DFT results

Task: estimate the PBEsol+D3(BJ) result for AsSI (arsenic sulfoiodide) (space group P2<sub>1</sub>/m, No. 11) (remark: without LO-TO splitting).
Answer: maximum zone-center phonon frequency (no LO-TO splitting) 321 cm⁻¹